Computed values

Formula	Case	Theory	Remark	Result
gaseous Ni(CO)2(OH2)⁻	doublet, in loosely held pieces, anion of: aquadicarbonylnickel	ωB97X-D3(BJ)	-	zero-point energy 1.025 eV; lowest harmonic wavenumber 38 cm-1; highest harmonic wavenumber 3802 cm-1
gaseous SnMe4	name: tetramethyltin	ωB97X-D3(BJ)	-	zero-point energy 3.931 eV
gaseous CrS⁺	quartet, cation of: chromium monosulfide	ωB97X-D3(BJ)	-	zero-point energy 0.025 eV; harmonic wavenumber 397 cm-1
gaseous AlF2	name: aluminium difluoride	ωB97X-D3(BJ)	-	zero-point energy 0.117 eV
gaseous C2Cl4	name: tetrachloroethylene	ωB97X-D3(BJ)	-	zero-point energy 0.438 eV; lowest harmonic wavenumber 103 cm-1; highest harmonic wavenumber 1694 cm-1
gaseous ZnMe(SiMe3)⁺	doublet, cation of: methyl(trimethylsilyl)zinc	ωB97X-D3(BJ)	-	zero-point energy 3.990 eV
gaseous TiCp(OH)2⁻	triplet, anion of: (cyclopentadienyl)dihydroxotitanium	ωB97X-D3(BJ)	a ground state's spin is unsure	zero-point energy 2.929 eV
gaseous SnF(NH2)3	name: triamidofluorotin	ωB97X-D3(BJ)	-	zero-point energy 2.137 eV
gaseous AlCl(OH)2⁻	doublet, anion of: chlorodihydroxoaluminium	ωB97X-D3(BJ)	-	zero-point energy 0.751 eV; lowest harmonic wavenumber 135 cm-1; highest harmonic wavenumber 3922 cm-1
gaseous SnClI3	name: chlorotriiodotin	ωB97X-D3(BJ)	-	zero-point energy 0.090 eV; lowest harmonic wavenumber 50 cm-1; highest harmonic wavenumber 395 cm-1
gaseous GeH3	name: germyl radical	ωB97X-D3(BJ)	-	zero-point energy 0.556 eV
gaseous TaCl3(OEt)⁺	singlet, cation of: trichloro(ethoxo)tantalum	ωB97X-D3(BJ)	-	zero-point energy 2.049 eV
gaseous Al(SH)2	name: bis(sulfanyl)aluminium	ωB97X-D3(BJ)	-	zero-point energy 0.521 eV; lowest harmonic wavenumber 127 cm-1; highest harmonic wavenumber 2752 cm-1
gaseous BF(OH2)	name: aquafluoroboron	ωB97X-D3(BJ)	the neutral has a lower form	zero-point energy 0.716 eV; lowest harmonic wavenumber 69 cm-1; highest harmonic wavenumber 3938 cm-1
gaseous TiEtCl3⁺	doublet, cation of: trichloro(ethyl)titanium	ωB97X-D3(BJ)	-	zero-point energy 1.815 eV
gaseous SiFBr3⁻	doublet, anion of: tribromofluorosilane	ωB97X-D3(BJ)	-	zero-point energy 0.152 eV; lowest harmonic wavenumber 54 cm-1; highest harmonic wavenumber 824 cm-1
gaseous GeH3(OSiMe3)⁻	doublet, anion of: (trimethylsiloxy)germane	ωB97X-D3(BJ)	the ion is at best metastable	zero-point energy 3.667 eV
gaseous AlMe(Me-amd)⁻	singlet, anion of: (N,N'-dimethylacetamidinato)(methyl)aluminium	ωB97X-D3(BJ)	-	zero-point energy 4.504 eV
gaseous Sn(allyl)Cl3⁻	doublet, in loosely held pieces, anion of: (allyl)trichlorotin	ωB97X-D3(BJ)	-	zero-point energy 1.907 eV
gaseous VO2(OH)	name: hydroxodioxovanadium	ωB97X-D3(BJ)	-	zero-point energy 0.543 eV; lowest harmonic wavenumber 112 cm-1; highest harmonic wavenumber 3897 cm-1
gaseous HfCp2(OMe)	name: bis(cyclopentadienyl)(methoxo)hafnium	ωB97X-D3(BJ)	-	zero-point energy 5.746 eV
gaseous Te(NH2)⁺	triplet, cation of: amidotellurium	ωB97X-D3(BJ)	a ground state's spin is unsure	zero-point energy 0.656 eV
gaseous TeHPh⁺	doublet, cation of: hydrido(phenyl)tellurium	ωB97X-D3(BJ)	-	zero-point energy 2.677 eV
gaseous SnMe2F⁻	singlet, anion of: fluorodimethyltin	ωB97X-D3(BJ)	-	zero-point energy 1.938 eV